Computed values

monoclinic ZrO2 (P21/c), Cl on O's site next to interstitial H, in its lowest form at each charge / HSE06 (remark: the supercell may bias an open shell's anisotropy; not checked against measurements) / formation energy relative to the unstrained crystal at -1.5% hydrostatic volume strain, charge -1, Fermi energy at the valence band edge: 147 meV / formation energy relative to the unstrained crystal at +1.5% hydrostatic volume strain, charge -1, Fermi energy at the valence band edge: -133 meV / strain-induced shift in formation energy under -2% in-plane biaxial strain on (001), q = -1, E_F = E_VBM: 608 meV / strain-induced shift in formation energy under +2% in-plane biaxial strain on (001), q = -1, E_F = E_VBM: -487 meV / ΔE_f (q = -1, E_F = E_VBM) at -1% strain under uniaxial stress along [100]: 76 meV / ΔE_f (q = -1, E_F = E_VBM) at +1% strain under uniaxial stress along [100]: -81 meV
amorphous TiO₂ surface bearing 4.1 OH groups per nm², reaction O-H* + MoF6 → O-MoF5* + HF (with that O pulled off the surface in the product's settled form), 1.46 nm² supercell / r2SCAN+rVV10 (remark: this method missed its lab check on barriers; a higher saddle may lie on the way; an unconfirmed saddle; one patch of a glass that a learned potential made) / activation energy from the adsorbed state: 0.67 eV / transition-state energy relative to the separated reactants: -0.39 eV
ZrO₂ (polar orthorhombic, No. 29) doped with La and Nb on 6.25% and 6.25% of the cation sites respectively, (001) film, -2% biaxial strain, one Zr₂₈La₂Nb₂O₆₄ SQS / r2SCAN+rVV10 / volume per cation: 33.62 Å³ / average anion off-centering along the polar direction, relative to the fluorite sites: 0.295 angstrom / mean in-plane stress (tensile positive): -9.0 GPa
amorphous InGaZnO4 of low density (5.53 g/cm³), O atom (neighbours Ga at 2.10 Å (which has 4 O), In at 2.13 Å (5 O), In at 2.13 Å (6 O), In at 2.19 Å (6 O); 3.84 Å from the defect) at interstitial H (charge -1; as H on metal; nearest metals Ga at 1.7 Å, Zn at 1.8 Å, Zn at 2.1 Å, Zn at 3.3 Å and Ga at 3.7 Å) / HSE06 ΔSCF on r2SCAN geometries (remark: not checked against measurements; a learned potential made the glass; usually not the lowest form at this charge; includes a lasting rearrangement of the glass; without the cell's charged background, about 0.2 eV higher per unit of positive charge) / E_B(O 1s) − ⟨E_B(O 1s, defect-free film)⟩: -0.18 eV
bare TiN(100) surface, reaction [C4H10N]* + Ru(tmm)(CO)3 → [C4H10N]Ru(tmm)(CO)2* + CO (Ru(tmm)(CO)3 = tricarbonyl(trimethylenemethane)ruthenium) at a full inhibitor layer of butylamine (bound by BuNH2 → C4H10N* + ½ H2; 5.6 per nm²), 1.78 nm² supercell, gas pressure 10 Pa / transition-state theory on r2SCAN+rVV10 (remark: not checked against measurements; from a constrained structure, not a true saddle; its electronic state is in doubt; with estimated vibrations) / activation energy of the reaction from the adsorbed state, from the local Arrhenius slope at 250 °C: 3.58 eV / log10 of the first-order pre-exponential factor for reaction of the adsorbed species in s⁻¹ at 250 °C: 11.3 / log10 of the surface reaction rate constant relative to the adsorbed state, k in s⁻¹, T = 250 °C: -23.2
SiO2 on Si(001) under 1.5% biaxial tension, Si atom (bonded to 1 H at 1.68 Å and 4 Si at 2.35 to 2.51 Å; bonded to the added H; 7.8 Å into the Si from the interface) at interstitial H (charge -1; 8.8 Å into the Si from the interface) in a stack / HSE06 ΔSCF (remark: atoms' shifts narrowly missed their lab check; one small model of the interface; the frozen core made Si's shifts 12% too large in test molecules) / defect-induced shift in the Si 2p binding energy of the same atom: -0.46 eV
gaseous NbMe5⁺, doublet, cation of: pentamethylniobium / ωB97X-D3(BJ) / charge on the Nb atom from Hirshfeld population analysis (HPA): 0.94 e / lowest Hirshfeld charge on a single methyl ligand: -0.03 e / q_max (Hirshfeld, single CH3 ligand): 0.16 e / Hirshfeld N_α − N_β for the Nb atom: 0.06 / min. Hirshfeld spin pop., single CH3 ligand: 0.02 / highest spin population of a single coordinated methyl group from Hirshfeld analysis: 0.82
intralayer Te interstitial in free-standing monolayer 2H-MoTe₂ / HSE06 (remark: the same atoms are lower as another defect; not checked against measurements) / binding energy of the free neutral atom to the sheet (positive if bound): -1.14 eV
2×1-reconstructed Si(100) with both atoms of each dimer terminated by one H apiece, reaction Si-H* + SnCl4 → Si-Cl* + SnHCl3, 1.18 nm² supercell, gas pressure 10 Pa / transition-state theory on r2SCAN+rVV10 (remark: this method missed its lab check on sticking probabilities) / activation energy of the reaction from the adsorbed state, from the local Arrhenius slope at 250 °C: 0.98 eV / log10 of the first-order pre-exponential factor for reaction of the adsorbed species in s⁻¹ at 250 °C: 12.3 / log10 of the surface reaction rate constant relative to the adsorbed state, k in s⁻¹, T = 250 °C: 2.9 / decadic logarithm of the reverse reaction rate constant, k in s⁻¹, at 250 °C: 1.6 / log10 of the reaction probability per surface collision at 250 °C: -10.5
interstitial O in a stack with an a-SiO₂ dielectric, TaN(001) top and bottom electrodes and 4.0 extra O per nm², N = 8.0×10¹³ cm⁻², 2.0 Å from the electrode's outermost plane at interface 1 / PBEsol (remark: one site in one model) / ΔN_Bader of the electrode due to the defect (positive for electrons gained): -0.93 / QTAIM atomic charge of O: -1.36 e
transition state in the aqueous oxidation of the Si-Si bond of Si(OH)3-SiH2BH3⁻ (a cluster model of boron-doped silicon) by peracetic acid, 3 further explicit waters, etchant at 1 mol/L, one-step oxidation; at this point: 2 Si-O bonds form, Si-Si breaks, O-O breaks and 2 H transfers / ωB97M-V/SMD//B3LYP-D4 / Si–Si(leaving group) Wiberg bond index: 0.75 / IAO charge on the central Si atom: 1.52 e / IAO charge on the leaving Si: 0.29 e / WBI of the forming Si–O bond: 0.26
[001] symmetric tilt GB Σ13(320) of bcc-Nb / PBEsol (remark: the same calculation in r2SCAN missed its lab check) / E_GB: 0.999 J/m²
Si vacancy near the interface of SiO2 on 4H-SiC(11-20), 0.7 Å into the 4H-SiC from interface 2, at a site bonded to 3 C + 1 O, Fermi level at the VBM of 4H-SiC, against Si / HSE06 (remark: one site in one model; the defect moves or rebonds away from this site; probably a metastable form; not checked against measurements) / E^f (q = -1): 6.76 eV
HfO₂ in space group Pca2₁ (No. 29), (111)-oriented layer strained biaxially by -1%, whole-crystal polarization flip where former spacer layers turn polar and former polar layers turn into spacers / r2SCAN+rVV10 (remark: not checked against measurements; another path to the same state is lower) / ferroelectric switching barrier: 92.7 meV per formula unit
[Cu(NCS)(H₂O)₅]+ (solvent: water), octahedral, doublet, ligand bound by 1 N; ligand, in any protonation state: thiocyanate / ωB97M-V/SMD//B3LYP-D4 with no outer waters / HOMO eigenvalue: -8.784 eV / LUMO energy level (E_LUMO, potentially a diffuse state): -0.921 eV / continuum solvation energy: -365.5 kJ/mol / magnitude of the dipole moment with the center of mass as origin: 15.71 D
isolated system of one neutral bromine atom and one neutral hafnium atom, lowest-energy state found, zero impact parameter, as a function of c.m. collision energy / scalar-relativistic ωB97M-V (remark: not checked against measurements) / closest-approach distance at 300 eV: 0.914 angstrom / closest-approach distance at 1000 eV: 0.675 angstrom / closest-approach distance at 3000 eV: 0.4988 angstrom
β-Si₃N₄(0001) with 6.0 surface OH and 6.0 surface NH species per square nanometre, reaction O-H* + Hf(NMe2)4 → O-Hf(NMe2)3* + HNMe2 (first ligand exchange), 1.50 nm² surface cell / ωB97M-V//r2SCAN+rVV10 (remark: r2SCAN+rVV10 missed its lab check on barriers; no saddle was found; the barrier from the intact adsorbed state is unknown) / energetic span δE, max(E_j − E_i) with state j after state i, desorption included: 0.46 eV
C₂H₄(ads) → CH₂CH(ads) + H(ads) on NiAl(110) with mixed Al/Ni termination / optB88-vdW//rev-vdW-DF2 (remark: not checked against measurements) / reaction energy with each species adsorbed separately: 0.27 eV
CH₃NCH₂ adsorbed on the Al-terminated θ-CuAl₂(001) surface / r2SCAN+rVV10//rev-vdW-DF2 (remark: the same calculation in rev-vdW-DF2 missed its lab check) / adsorption energy ΔE_ads (exothermic negative): -2.67 eV / E_form (ref. CH₄(g), NH₃(g), H₂(g)): 0.82 eV
gas-phase reaction Si(CH3)3(NHSi(CH3)3) + SiH3OH → Si(CH3)3(OSiH3) + Si(CH3)3(NH2), second reactant: a molecular model of a lone silanol, in its smallest model; surface modeled: silica / ωB97X-D3(BJ) / Si-O distance (new bond, first product): 1.66 angstrom / MBO(Si–O) for the new bond in the first product: 1.06 / q(Si) at the reaction center of product 1 (Hirshfeld): 0.46 e / H-N bond length in the second product (bond formed by the reaction): 1.01 angstrom / Mayer bond order between the newly bonded H and N atoms in the second product: 0.95
HfZrO4 (Pc), Y on Zr's site next to interstitial H, polar orthorhombic phase, Hf and Zr in alternate (001) planes, charge 0, atom: O with 1 Hf at 2.06 Å, 1 Zr at 2.08 Å and 1 Y at 2.15 Å, 2.1 Å from the defect / HSE06 ΔSCF on r2SCAN geometries (remark: such values missed their lab check) / O 1s binding energy shift with respect to the corresponding site in the pristine bulk: -0.31 eV / O 1s binding energy minus its site-averaged value in the defect-free lattice: -0.54 eV
gas-phase reaction IrF5 → IrF4 + F / a collision-limit estimate on ωB97M(2)//PBE0-D3(BJ) (remark: not checked against measurements) / log10(k∞,max/s⁻¹) at 200 °C: -3.7 / log10(k∞,max/s⁻¹) at 300 °C: -0.2 / log10(k∞,max/s⁻¹) at 400 °C: 2.2
gas-phase reaction cyclo[CH2CH2CH2CH2CH2CH2CH2CH2] → cyclo[CH2CH2CH2CH2CH2CH2CHCH] + H2 / ωB97M-V//PBE0-D3(BJ) (remark: not checked against measurements) / heat of reaction, ΔH, at 298 K: 121.7 kJ/mol
bare (110)-oriented tungsten surface, ordered monolayer of the alkyne C6H10 (R-C≡CH → RCC* + ½ H2, R = butyl) / r2SCAN+rVV10 on rev-vdW-DF2 geometries (remark: not checked against measurements; a small difference, which magnifies errors) / ΔE per added molecule (3.54 → 4.04 molecules/nm², ΔE < 0 favorable): -3.3 eV / ΔE per added molecule (4.04 → 4.72 molecules/nm², ΔE < 0 favorable): -4.0 eV
gaseous HfH(NMe2)2, name: bis(dimethylamido)hydridohafnium / ωB97X-D3(BJ) / distance from the hafnium centre to a ligand hydrogen atom: 1.899 angstrom / distance from the hafnium centre to a ligand nitrogen atom: 2.019 angstrom / θ_H-Hf-N: 119 degrees / angle subtended at Hf by two N atoms: 122 degrees
Si–O bond cleavage by aqueous OH⁻ in the low-k organosilicate cluster model Si(CH₃)₂F-OSiH₃, explicit solvation by 3 further H2O, 1 mol dm⁻³ etchant, by an associative mechanism / r2SCAN-D4/SMD//B3LYP-D4 (remark: this method missed its lab check) / ΔG‡ at 25 °C (maximum rise in G from the reactants or any prior minimum): 46.5 kJ/mol / log10 of the Eyring rate constant per bond (s⁻¹) at 25 °C and 1 M etchant: 4.6
zinc-blende SiGe (F-43m), B on Ge's site next to P on Ge's site, an ordered alloy, in its lowest form at each charge / DD-r2SCAN (remark: not checked against measurements) / minimum principal component of the elastic dipole tensor for q = 0 (positive = expansive): -14.9 eV / intermediate eigenvalue of the elastic dipole tensor in charge state 0 (positive for lattice expansion): -14.7 eV / maximum eigenvalue of the elastic dipole tensor P_ij for q = 0 (positive = expansive): -14.3 eV
amorphous Si2N2O with 1.7 NH2, 3.4 OH and 3.4 NH per nm², band of the N-H stretch of hydrogen-bonded NH bonded to two Si (the lower in wavenumber of 2 such; one mode per cell), 1.2 nm² cell / PBEsol (remark: not checked against measurements; one small patch, and a learned potential made the glass; rough, from few k-points) / absolute IR intensity A per cell (E ∥ surface, both directions summed): 890 km/mol
methylated amorphous SiO₂ with 2.8 Si-CH₃/nm² and 1.4 OH/nm² (model of SiOCH), reaction O-H* + RuCpEt(CO)2 → O-Ru(C5H5)(CO)2* + C2H6 (RuCpEt(CO)2 = dicarbonyl(cyclopentadienyl)(ethyl)ruthenium) at a full inhibitor layer of bis(dimethylamino)dimethylsilane (bound by SiMe2(NMe2)2 + H* → SiC4H12N* + C2H7N; 0.7 per nm²), 1.45 nm² supercell / r2SCAN+rVV10 (remark: not checked against measurements; one patch of a glass that a learned potential made; the slab may have a lower form) / reaction energy before product desorption, relative to the separated reactants: -0.18 eV
isolated Cu adatom on the bare TaC(100) surface, before reaction with the surface / PBEsol (remark: the same calculation in r2SCAN+rVV10 missed its lab check) / binding energy relative to the free atom (positive = bound): 2.61 eV
gas-phase reaction TiH(OMe)3 → TiH(OMe)2 + OMe / ωB97M(2)//PBE0-D3(BJ) (remark: not checked against measurements) / bond dissociation enthalpy at 298 K: 426.0 kJ/mol
Sb adatom on free-standing monolayer GaS / dielectric-dependent range-separated hybrid r2SCAN (remark: such values missed their lab check) / (+/0) donor level above the valence band: 1.81 eV / donor ionization energy (+/0): 2.48 eV / (+1/0) charge transition level relative to the vacuum level: -5.52 eV / acceptor ionization energy (0/-): 3.65 eV / (0/-) acceptor level below the conduction band: 0.64 eV / (0/-1) charge transition level relative to the vacuum level: -3.69 eV